Calculated properties

When Bi₂MgSnO₆ [P4/mmm] is calculated with PBEsol, the atomic volume is 12.5 Å³/atom.